Simulation summary

* AgMg2InS4 (Cm): HSE06 calculated min. direct gap 1.74 eV, calculated fundamental gap including spin–orbit effects 1.71 eV
* Ga<sub>2</sub>TeSe<sub>2</sub> (I4<sub>1</sub>md): HSE06 calculated min. direct gap 2.66 eV, calculated fundamental gap including spin–orbit effects 2.32 eV
* Cu2ZnSiTeS3 (P1): HSE06 calculated min. direct gap 2.32 eV, calculated fundamental gap including spin–orbit effects 2.26 eV
* SnHgCu<sub>2</sub>Te<sub>3</sub>Se (Cm): HSE06 calculated min. direct gap 0.31 eV, calculated fundamental gap including spin–orbit effects 0.11 eV